Simulation summary

Zn$_2$Ni$_6$N [P4/mmm], Co-for-Zn substitution, site fraction 1/8
functional: r²SCAN
density of states within about 0.4 eV of the Fermi energy: 0.689 states/eV per atom
spin polarisation in the vicinity of the Fermi level: -31.84 %
total spin magnetic moment of the cell: 8.881 μB
max. atomic spin moment m$_s$: 2.217 μB

Sn7Ge6Si3 [P3m1]
functional: optB86b-vdW
density of states within about 0.4 eV of the Fermi energy: 0.168 states/eV per atom